Computed values

Pd3Pt2NiSiGe2 in Pm by DFT-LDA (remark: doubtful: it includes the strain energy of another functional's geometry) -> energy of mixing ΔE_mix (reference states: Pd3Pt2NiGe3 and Pd3Pt2NiSi3, both in space group Pm) 2.181 meV per atom